- Mg$_2$RhAu (space group P4/mmm, no. 123): PET-OMAD-S (machine-learned potential) Debye temperature from elastic constants 260.6 K